We ran r²SCAN on Cd grain boundary diffusion along the Σ9 (221)[11̄0] symmetric tilt boundary in fcc Cu (remark: this method missed its lab check) and found that its activation energy for diffusion along [11̄0] (including any defect formation energy) is 0.80 eV and its activation energy for diffusion along [114̄] (including any defect formation energy) is 1.30 eV.

We ran r²SCAN on Al self-diffusion along the Σ7 (321)[-111] symmetric tilt grain boundary in fcc Al (remark: this method missed its lab check) and found that its activation energy for diffusion along [1̄11] (including any defect formation energy) is 0.75 eV, its activation energy for diffusion along [14̄5] (including any defect formation energy) is 0.75 eV and its activation energy in the easiest direction minus the bulk value is -0.76 eV.